Computed values

crystal & space group & case & theory & remark & result \\
\hline
Sn3GeO4 & Cm & - & DFT-r2SCAN & - & harmonic mean of the directional hole effective masses 0.940 m_e \\
ordered K0.5Li0.5HSe & #115 & - & RPBE+D3 & - & harmonic mean of the directional hole effective masses 1.038 m_e \\
W2MoO6 & P3m1 & - & rVV10 & doubtful: the gap is so narrow that the bands may be inverted & harmonic mean of the directional hole effective masses 0.491 m_e \\
cubic BaTiO3 & Pm-3m & -0.75% biaxial strain in the (001) plane & DFT-r2SCAN & - & harmonic mean of the directional hole effective masses 1.119 m_e \\
α-AsS & - & strained +5.4% in shear between [010] and [001] & DFT (LDA) & - & harmonic mean of the directional hole effective masses 1.191 m_e \\
Y$_3$CdAlS$_7$ & P6$_3$ & (0001)-plane biaxial strain: -0.75% & DFT-PBEsol & doubtful & harmonic mean of the directional hole effective masses 0.833 m_e \\
Ba$_8$Sb$_4$OH$_2$ & I4/mmm & (001)-plane biaxial strain: +1.2% & DFT-PBEsol & - & harmonic mean of the directional hole effective masses 0.273 m_e; strain energy per atom 2.322 meV/atom; mean in-plane normal stress in the tension-positive convention 0.927 GPa \\
ordered AgCl$_{0.25}$I$_{0.75}$ & P3m1 & -1% strain applied along the [11$\bar{2}$0] axis & PBE+D3(BJ) & - & harmonic mean of the directional hole effective masses 0.647 m_e; strain energy per atom 0.143 meV/atom; longitudinal stress in uniaxial tension (+) or compression (−) -0.148 GPa \\
La$_2$Si$_2$O$_7$ & Fd$\bar{3}$m & - & r2SCAN+rVV10 & - & harmonic mean of the directional hole effective masses 0.813 m_e \\
YLuO$_3$ & R3c & - & DFT-PBE & doubtful & harmonic mean of the directional hole effective masses 2.027 m_e \\
Si3GeN4SeO & P1 & +1.5% biaxial strain in the (100) plane & DFT-r2SCAN & doubtful & harmonic mean of the directional hole effective masses 3.507 m_e \\
In4Se3S & P3m1 & - & PBE+D3(BJ) & - & harmonic mean of the directional hole effective masses 0.136 m_e; G$_H$ 15.85 GPa; E$_{VRH}$ 40.25 GPa; C11 67.15 GPa; C12 23.48 GPa \\